DFT results

formula; space group; functional; result
NbO32V8Y7; I-4; r2SCAN; formation energy from the elements -3.18 eV/atom
KCrO2; P63/mmc; r2SCAN+rVV10; "elastic shear modulus 81 GPa; Young's modulus 202 GPa"
LiPbPd6; P6_3/mmc; r2SCAN; formation energy from the elements -0.24 eV/atom
Cu3IrLa2 (120) surface; Pmmn; r2SCAN; workfunction 3.00 eV